Calculated properties

## Sb2Se3, sheet
WC results
calculated widest gap in the density of states around EF: 0.824 eV
calculated highest occupied to lowest unoccupied eigenvalue gap: 0.824 eV

## MgZnO2 (P3m1), neutral Mg-on-Zn antisite, 36-atom cell
PBE0@PBE results
calculated widest gap in the density of states around EF: 4.393 eV
calculated highest occupied to lowest unoccupied eigenvalue gap: 4.393 eV
experiment: Mg0.5Zn0.5O (alloy): band gap = 4.5 eV (film)

## La₂Pt₂O₇ (Fd3̄m), lanthanum-site bismuth (BiLa), substitution level 1/8
GGA-PBEsol results
calculated widest gap in the density of states around EF: 0.712 eV
calculated highest occupied to lowest unoccupied eigenvalue gap: 0.712 eV

## Pb₂F₂ClBr (P4mm)
RPBE results
calculated widest gap in the density of states around EF: 3.158 eV
calculated highest occupied to lowest unoccupied eigenvalue gap: 3.158 eV